At the r2SCAN+rVV10 level, an antiparallel bilayer of H-WTe2 on ZrS2 with its upper layer shifted 7/12 of the cell's long diagonal from AbC CbC stacking (sites lettered from the bottom, anions in capitals, strained to a common lattice, AbC AcA is at 1/3) (remark: not checked against measurements; rough, as the gap is nearly or fully closed) shows an energy relative to AbC AcA stacking of 31.55 meV per unit cell, a perpendicular distance between facing atomic planes of neighbouring layers of 3.406 Å and a potential step (top vacuum minus bottom vacuum) of 446.7 mV.